Simulation summary

AlN in P63mc, Y on Al's site at the threading mixed (a+c) dislocation, Burgers vector 1/3⟨11-23⟩, line along [0001], glide plane (1-100), lowest core structure found, one defect per 10.0 Å of line | DFT-r2SCAN | distance from Y to its nearest atom (at the core, charge 0) 2.23 Å | Löwdin charge of Y (at the core, charge 0) 1.16 e | distance of its best site from the core's centre (charge 0) 3.7 Å | excess Voronoi volume of its best site in the clean core (charge 0) 15.1 %